Computed values

DFT-r2SCAN predicts that WSc2Ba3O9 (P-3m1) has a cell volume per atom of 14.0 Å^3/atom.

AMSET without the carriers' screening of phonons (r2SCAN's bands fitted to HSE06's, with spin-orbit coupling) predicts that chalcopyrite copper gallium disulfide has a POP share of the total electron scattering rate at 600 K (pure crystal) of 92 %, an AMSET peak σS² along the most favourable axis divided by σS² along the least favourable axis at equal n-type doping and 600 K of 1.0, an AMSET power factor at 600 K and optimal electron doping along the most favourable axis of 6.3 μW/(cm K²), an AMSET n-type conductivity at 600 K for n = 10¹⁹ cm⁻³ of 162 S/cm and an AMSET carrier mobility at an n-type doping level of 10¹⁹ cm⁻³ and T = 600 K of 101 cm2/V·s.

DFT-r2SCAN predicts that Sc3Ni2Zn9 (Immm) has a formation energy from the elements of -0.33 eV atom⁻¹.

r2SCAN, from the optical spectrum gives PrGa (Cmcm) a plasma frequency ωp of the free electrons of 2.94 eV.

DFT-r2SCAN gives Ti3CAs (Cmcm) a bulk modulus B0 of 173 GPa.

r2SCAN+rVV10 gives InBi3Se6 (R3m) a net magnetization of 0.00 μB per atom.

G0W0 from r2SCAN predicts that AuSi (P6_3/mmc) has a hot-electron lifetime at 2 eV (G0W0) of 8.7 fs, an electron IMFP at 2 eV (G0W0) of 10.9 nm, an electron IMFP at 5 eV (G0W0) of 2.1 nm, a G0W0 hole lifetime at 2 eV of 11.1 fs and a hole λ_inel (2 eV, G₀W₀) of 9.2 nm.

HSE06 with spin-orbit coupling where it matters, at 300 K gives CoAsS (P213) a hole density-of-states effective mass (HSE06) of 1.39 m0.

HSE06, on the structure from r2SCAN+rVV10, of the electrons alone, at long wavelengths gives Zn2TeS (Cm) a HSE06-calculated refractive-index anisotropy Δn of 0.017 and a HSE06 refractive index of 2.523.

DFT-r2SCAN predicts that In3Co2Zr3 (P-62m) has a crystal density of 8.01 g/cm3, an energy relative to the most stable decomposition products of -3 meV/atom, an E_coh of 4.61 eV atom⁻¹ and an electronic DOS g(EF) of 0.50 per eV per atom.

DFT-r2SCAN predicts that 3C-IrSrO3 has a cell volume per atom of 12.3 Å^3/atom.

DFT-r2SCAN predicts that GaSr3Ge3 (C2/m) has a photon-energy span of the hyperbolic band of 0.00 eV, a CIELAB chroma of 1, a lightness L* of 73, a CIELAB red–green component of 0.00, a b* of -1 and a minimum ħω_p over polarizations of 1.10 eV.